DFT results

Within DFT-LDA, hexagonal CoIn6Bi2 (P-62m) (remark: doubtful: it includes the strain energy of another functional's geometry) is found to have an energy of formation of 0.07 eV/atom. rhombohedral K8Na3Tl13 (R-3m) was studied in DFT-LDA (remark: doubtful: it includes the strain energy of another functional's geometry), where its energy of formation equals -0.17 eV/atom. Within r²SCAN, monoclinic Ni2AuAgSn4 (C2/m) is found to have an energy of formation of -0.13 eV/atom. tetragonal Ag2CuSnSe4 (I-42m) was studied in r²SCAN, where its energy of formation equals -0.26 eV/atom. Within r²SCAN+rVV10, monoclinic Cu4PbGeS4Se2 (Cm) is found to have an energy of formation of -0.37 eV/atom. Within PET-MAD-S 1.6 (machine-learned potential), PdAg (P-6m2) is found to have an energy of formation of -0.04 eV/atom. Within SevenNet-l3i5 (machine-learned potential), MnCu2Ga (Fm-3m) is found to have an energy of formation of -0.07 eV/atom. rhombohedral SrNbO3 (R-3c) was studied in MACE-MPA-0 (machine-learned potential), where its energy of formation equals -2.92 eV/atom. Within r²SCAN, tetragonal Hf2NbGe2 (P4/mbm) is found to have an energy of formation of -0.74 eV/atom. AuCu4Zn4 (I4/mmm) was studied in SevenNet-l3i5 (machine-learned potential), where its energy of formation equals -0.11 eV/atom. trigonal La3BiSe2 (P-3m1) was studied in HSE (remark: doubtful: it includes the strain energy of another functional's geometry), where its energy of formation equals -1.89 eV/atom. Within PET-OMAD-S (machine-learned potential), triclinic Hf5Nb4C6 (P1) is found to have an energy of formation of -0.75 eV/atom. orthorhombic Hf6MnZn5 (Immm) was studied in vdW-DF-cx (remark: doubtful: it includes the strain energy of another functional's geometry), where its energy of formation equals -0.20 eV/atom. Ni3Al (P63/mmc) was studied in HSE (remark: doubtful: it includes the strain energy of another functional's geometry), where its energy of formation equals -0.42 eV/atom. When Ni3Al (Pm-3m) is measured, the formation enthalpy is -153 kJ/mol (298 K, Knudsen effusion mass spectrometry). orthorhombic Ti5Ru6Al (Immm) was studied in PET-OMat-S (machine-learned potential), where its energy of formation equals -0.76 eV/atom. Within PBEsol+D3(BJ), orthorhombic ordered Mg0.5Zn0.5Al2O4 (Amm2) (remark: doubtful: it includes the strain energy of another functional's geometry) is found to have an energy of formation of -2.79 eV/atom.